Calculated properties

crystal, symmetry, method, bulk modulus [GPa]
Sc2Si3O9, P-1, r2SCAN, 142